Within MACE-MPA-0 (machine-learned potential), CaY2P (space group R-3m) is found to have a lowest optical phonon at the zone centre (negative if imaginary) of 43.50 cm⁻¹.
Within PET-MAD-S 1.6+D3(BJ) (machine-learned potential), SrMgZn₂H₇F (space group Amm2) is found to have a volume of 11 Å³/atom.
LuAuSi (space group P6₃/mmc) was studied in TM (remark: doubtful), where its density of states within about 0.2 eV of the Fermi level equals 0.337 states/eV per atom.
Within HSE, Hf2N2Se (space group P63/mmc) (+1.5% biaxial strain in the (0001) plane) is found to have a calculated band gap of 1.5 eV.